Substitutional Sc on the Hf site in HfTaV2Ge2 (No. 99) (1 in 4) was studied in LDA (remark: doubtful: it includes the strain energy of another functional's geometry), where its ΔE_sub equals -0.11 eV. Within r2SCAN+D3(BJ), Sc6As5Te (No. 12) is found to have a DOS near E_F (about ±0.4 eV) of 0.218 states/eV per atom.